Simulation summary

Ca$_{3}$YTe$_{4}$ in C2/m by r2SCAN -> formation enthalpy -1.8 eV atom⁻¹